[r²SCAN (VASP, unrelaxed, k points: 2)] B_i in the a-Ti0.50(Si,Ge)0.50 layer of a contact to Si0.5Ge0.5 (site 2, coordination 3 Ti + 2 Ge + 4 Si, sample 16): segregation energy from the bulk = -0.23 eV, shift of the electron barrier = -0.214 eV
[r²SCAN (VASP, unrelaxed, k points: 4, spin orbit: False)] B_Si defect at film site 1 of Si/a-Hf0.50Si0.50 interface sample 3 (coordination environment: 3 Hf, 2 Si): segregation energy from the bulk = -0.53 eV, shift of the electron barrier = 0.042 eV